adsorbate-free C54-TiSi2(001) with respect to amorphous SiO2 with 4.1 surface OH groups/nm², initial uptake of HfCl4 after the inhibitor butanal (100 Pa; a layer with a one-molecule gap in each cell wherever it stays), 10 Pa precursor partial pressure | transition-state theory on rev-vdW-DF2//r²SCAN+rVV10 (no better than guessing on published processes) (remark: this method missed its lab check on sticking probabilities; first steps on ideal surfaces, not a film's selectivity; one patch of a glass that a learned potential made; the slab has a lower form; this approach missed its lab check on selectivity; uptake on TiSi2(001) is rough) | base-10 logarithm of the TiSi2(001)-to-SiO2 uptake rate ratio at 150 °C: 0.1 | base-10 logarithm of the TiSi2(001)-to-SiO2 uptake rate ratio at 250 °C: 0.3